## In2AgNi2, slab cut parallel to the (11-20) plane, approximately 9 Å thick, with Au on the outermost Ag sites
HSE results
work function: 4.3 eV

## Pd4Mo(10-11) slab [R-3m], t_film = 4.7 Å
r2SCAN+D3(BJ)-ATM results
work function: 4.8 eV

## AuSnBi [F-43m], (110) surface, 4.8 Å film
HSE results
work function: 4.2 eV

## Mg3La4Ge [P4/mmm], (110) surface, 13.9 Å film
GGA-PBEsol results
work function: 3.3 eV

## TaCo2Ni [I-4m2], (100) surface, 3.6 Å film
PBEsol+SOC results
work function: 4.4 eV

## CuO2Br(11-20) slab [R-3m], t_film = 6.3 Å
DFT-LDA results
work function: 6.1 eV

## Ga3IrCa(100) slab [I4mm], t_film = 8.4 Å
optB88-vdW results
work function: 3.7 eV

## CuPdHf2(110) slab [P4/mmm], t_film = 9.2 Å
HISS results
work function: 4.2 eV

## WTa2ZrC4(11-20) slab [R3m], t_film = 7.9 Å
GGA-PBEsol results
work function: 4.0 eV

## AuPd3Mg4(11-20) slab [R-3m], t_film = 9.0 Å
r²SCAN results
work function: 4.1 eV

## Ta3Mn [P4/mmm], (110) surface, 4.4 Å film
BEEF-vdW results
work function: 4.6 eV

## Mo2W3(010) slab [Fmmm], t_film = 6.7 Å
r²SCAN results
work function: 4.9 eV

## CuPtSc(100) slab [I4mm], t_film = 8.4 Å
HSE results
work function: 3.8 eV

## TaNi2Al5 [I4/mmm], (100) surface, 3.9 Å film
SG4 results
work function: 4.4 eV

## Ni2Si(100) slab [P4/nmm], t_film = 5.1 Å
HSE03 results
work function: 4.6 eV
measured: Ni2Si (Pnma): work function = 4.94 eV

## LiRuO3 [P21/m], (001) surface, 21.3 Å film
GGA-PBEsol results
work function: 5.8 eV